cubic CoSi (space group No. 198), interstitial bromine diffusion, on the way Br takes a site of Co and pushes that atom out, at the highest saddle for diffusion in three dimensions, Br next to 2 Co and 3 Si, host Co/Si displaced off the lattice sites by DFT-r2SCAN (remark: rough, from a coarse k-mesh) → relaxation volume ΔV_rel 31.4 Å³
AlN, calcium-on-aluminum substitution complexed with a germanium-on-aluminum substitution, minimum-energy configuration at every charge state by DD-r2SCAN (remark: not checked against measurements) → relaxation volume for q = +1, E_F at the VBM 12.4 Å³, Ω_rel for q = +1 with E_F at the conduction-band minimum 19.4 Å³, ∂E^f/∂ε_biax, (001) plane, tensile ε > 0, q = +1, E_F = VBM -182 meV/%, strain sensitivity of the defect formation energy under [100] uniaxial tensile stress, signed minimum over orientations (q = +1, Fermi level at VBM) -77 meV/%, formation energy change per unit tensile strain under [100] uniaxial stress, highest value over orientations, q = +1, E_F at the valence band maximum -57 meV/%